With r2SCAN+rVV10, we obtain for SbPI6 (R3) a density of 4.73 g/cm³, an energy above competing phases of 22 meV/atom and a cohesive energy of 2.08 eV/atom.

Calculations on trigonal Ag8O3 (silver oxide) (P-3m1, #164) with r2SCAN meta-GGA yield a density of 9.16 g/cm³, an energy above competing phases of 53 meV/atom and a states at Fermi level of 0.31 per eV per atom.

With r2SCAN+rVV10, we obtain for cubic LiYPdSn intermetallic (F-43m, #216) a density of 7.12 g/cm³, an energy above competing phases of -58 meV/atom and a cohesive energy of 4.33 eV/atom.

With r2SCAN meta-GGA, we obtain for cubic KMgAs (potassium magnesium arsenide) (F-43m, #216) a density of 2.96 g/cm³, an energy above competing phases of 498 meV/atom and a cohesive energy of 2.16 eV/atom.